formula & case & theory & remark & shortest O-Ir distance (adsorbate O, surface Ir) [Å] & r(O–O) within the adsorbate [Å] \\
\hline
O$_2$ on acac-precovered Ir(111) (3.1 acac/nm²) & 1.61 nm² cell, acac: acetylacetonate & rev-vdW-DF2 & the layer rearranges into a lower form than its reference; an adsorbed state may be short-lived; the layer has a lower arrangement that the search missed; the search may have missed a lower arrangement of the layer & 1.97 & 1.44 \\